Simulation summary

We ran r2SCAN+rVV10//rev-vdW-DF2 on the reaction SiBr3CH3* → SiBr3* + CH3* on Mo/Si-terminated tetragonal MoSi2(110) (remark: not checked against measurements) and found that its reaction energy for separately adsorbed reactants and products is 0.54 eV.
When a surface Ga atom (bonded to 3 N, and to C of the adsorbate; 0.1 Å above the adsorbate-free surface's top heavy atom) beside intact adsorbed Pt(MeCp)Me3 on bare (101̄0) face of GaN (adsorption density 1.01 nm⁻²) is calculated with r2SCAN ΔSCF on r2SCAN+rVV10 geometries (remark: its lab check passed, but had no case like this; partly dissociated, with a bond stretched by over 18%; its calibration, in a metal, may not carry over; at best metastable, as a reacted form is lower), the binding energy Eb of the gallium 2p3/2 level with respect to the vacuum level of the surface without adsorbates (calibrated to one measured line) is 1121.37 eV.
We ran RPBE//r2SCAN+rVV10 on the etch reaction MnCl2(s) + 2 CF3COOH(g) → Mn(CF3COO)2(g) + 2 HCl(g) of MnCl₂ bulk (R-3m) (remark: only r2SCAN+rVV10 has a lab check's verdict) and found that its overall ΔE per removed atom is 1.44 eV.
When an In atom (neighbours O at 2.06, 2.11, 2.19 and 2.28 Å; H at 1.80 Å; nearest metal Ga at 3.23 Å; 1.8 Å from the defect) at an O vacancy holding one H (charge 0; as H on metal; the missing O was bonded to 4 In; nearest metals In at 2.2 Å, In at 2.3 Å, In at 2.6 Å, In at 2.7 Å and Ga at 3.6 Å) in a-InGaZnO₄ (low density, 5.53 g/cc) is calculated with HSE06 on r2SCAN geometries (remark: a learned potential made the glass; this form is never the stable one in HSE06), the Ns↑ − Ns↓ in the atom's PAW sphere is 0.013 electrons, the p spin population ρp inside the atom's PAW sphere is 0.011 electrons and the d component of the site-projected spin magnetisation (PAW sphere) is 0.002 electrons.
When the rearranged defect that began as O on Li's site in LiAl (Fd-3m) is calculated with LAK + defect scattering theory (remark: not checked against measurements; a host atom left its site as it relaxed), the dilute-limit defect resistivity per at.% is 164 μΩ cm per at.%.
We ran PW6B95-D3(BJ)//ωB97X-D3(BJ) on the gas-phase oxygen transfer Rh(EtCp) + N2O → RhO(EtCp) + N2 (remark: the same calculation in ωB97M-V missed its lab check on activation energies; a far lower saddle may exist) and found that its ΔH‡(298 K) relative to separated reactants on the triplet surface is -34.5 kJ mol⁻¹.
When a Hf–Zn defect pair (Hf_{Al}–Zn_{Al}) in alpha-alumina (charge -1, spin 1/2, about C1 symmetry, nucleus: Al with 6 O at 1.81 to 2.00 Å, 3.27 Å from the atom with the most spin) is calculated with r2SCAN on HSE06 geometries (remark: the isotropic part lacks core polarization), the ²⁷Al isotropic hyperfine coupling constant is 11.6 MHz and the axial part b of the aluminum-27 hyperfine interaction (A∥ = A_iso + 2b) is 0.69 MHz.
We ran RPBE on r2SCAN geometries on Sb on Ru's site in amorphous Ru50Ta50 (mean over sites) (remark: the same calculation in r2SCAN missed its lab check; a learned potential made the glass; only 1 site gave a value; sites were chosen for an easy hop of the host's atom) and found that its activation energy of the vacancy hop relative to that of Ru itself (difference in barriers minus vacancy binding) is -0.71 eV.
We ran LAK on r2SCAN geometries on a Zn atom (bonded to 4 O; 3.29 Å from the defect) at an O vacancy with one H 4.0 Å away (charge -1; as H on metal; the missing O was bonded to 4 Zn; the metals nearest to the vacant site are In at 1.9 Å, Zn at 2.0 Å, Zn at 2.0 Å, Zn at 2.0 Å and In at 3.2 Å) in amorphous In-Zn oxide (In:Zn = 1:5) (remark: such values missed their lab check; a learned potential made the glass; it may ionize in a larger cell; metals trap two of the electrons, and in HSE06 such forms are almost never as stable as charge +1; the sign means little, as η is near 1) and found that its zinc-67 quadrupolar coupling C_Q is 16.0 MHz.
When an O atom (neighbours Ga at 1.84 Å (which has 3 O), Ga at 1.88 Å (4 O), Zn at 2.05 Å (4 O); 2.51 Å from the defect) at an O vacancy (charge +1; the missing O was bonded to 1 Ga and 3 Zn; nearest metals Ga at 1.7 Å, Zn at 2.0 Å, Zn at 2.6 Å, Zn at 2.8 Å and Ga at 3.2 Å) in amorphous ternary oxide containing gallium and zinc in a mole ratio of 1 to 5 is calculated with DFT-r2SCAN (remark: not checked against measurements; a learned potential made the glass; this form is never the stable one in HSE06), the isotropic ¹⁷O hyperfine constant a_iso is -35.8 MHz, the smallest-magnitude principal component of the oxygen-17 hyperfine interaction is -18.4 MHz, the ¹⁷O HFC tensor principal value of intermediate magnitude is -18.8 MHz and the oxygen-17 principal hyperfine parameter A of largest magnitude is -70.4 MHz.
When an O atom (bonded to 2 In and 2 Ga at 1.87 to 2.38 Å) in amorphous mixed oxide of indium, gallium and zinc in the atomic proportions 1:2:1 (undefected host, quenched structure no. 5) is calculated with DFT-r2SCAN (remark: such values missed their lab check; a learned potential made the glass), the C_Q(¹⁷O) is 2.47 MHz and the asymmetry parameter η of the electric field gradient tensor is 0.61.
When an isolated Zr adatom at the A step of stepped Ag(111) (square microfacet) is calculated with RPBE (remark: the same calculation in r2SCAN+rVV10 missed its lab check on barriers; the adatom is metastable, as it's lower once it enters or rearranges the surface; functionals disagree on its spin), the terrace migration energy for hopping, upper terrace is 0.044 eV, the step-edge diffusion barrier (hopping along the step's foot) is 0.287 eV, the interlayer hopping barrier Ea, upper step edge → lower terrace is 0.752 eV, the Ehrlich–Schwoebel barrier for hopping (step-descent saddle energy minus terrace saddle energy) is 0.778 eV, the exchange barrier for interlayer transport down the step, measured from the upper-edge site is 0.002 eV and the Ehrlich–Schwoebel barrier for exchange (step-descent saddle energy minus terrace saddle energy) is 0.027 eV.
When the reaction CBr4(g) → CBr3* + Br* (dissociative adsorption; CBr3 goes to the As atom and Br to the In atom) at a threefold atom at the trench's edge and the dimer atom that it bears (bare In and bare As) on clean InAs(001)-β2(2×4) (surface cell area 2.96 nm²) is calculated with rev-vdW-DF2//r2SCAN+rVV10 (remark: not checked against measurements), the energy of adsorption before reaction, with negative values for bound states is -0.73 eV and the energy of reaction, from isolated reactants to product is -2.20 eV.
We ran RPBE//r2SCAN+rVV10 on the etch step *InBr + Br2(g) → *InBr-Br + Br (on 1 P), where Br is shared with In (Br2 splitting its Br-Br bond; once the site has reacted with 1 Br2) on InP (110) surface, no adsorbates (surface unit cell of 1.47 nm²) (remark: not checked against measurements; a higher saddle may lie on the way; a lower path may exist; the saddle covers only a later part of the step; the saddle covers only part of the step) and found that its reverse barrier is 0.15 eV.
We ran a mean-field microkinetic model on RPBE//rev-vdW-DF2 (worse than guessing on published processes) on thermal ALD of ZrSi₂ on Si-terminated ZrSi₂(021) (axes c < a < b) from ZrI₄, then Si₃H₈ (doses: 10 Pa for 2 s then 100 Pa for 10 s, with 5 s purges) (remark: this model missed its lab check; some by-products' volatility is assumed; no growth of ZrSi2; that may be false, as this functional puts deposition too far uphill) and found that its net Si GPC at 100 °C is 0.00 atoms/nm², its net Zr GPC at 100 °C is 0.00 atoms/nm², its net Si GPC at 200 °C is 0.00 atoms/nm², its net Zr GPC at 200 °C is 0.00 atoms/nm², its net Si GPC at 300 °C is 0.00 atoms/nm² and its net Zr GPC at 300 °C is 0.00 atoms/nm².
We ran PBEsol on r2SCAN geometries on a La-on-Hf substitution (La_{Hf}) in hafnium nitride (HfN) (Fm3̄m) (rich limits from the elemental reference phases or the onset of spontaneous vacancy formation, neglecting secondary compound phases) (remark: not checked against measurements) and found that its dissolution energy of La from bulk La (Hf-rich) is 1.80 eV and its dissolution energy of La from bulk La (N-rich) is -0.10 eV.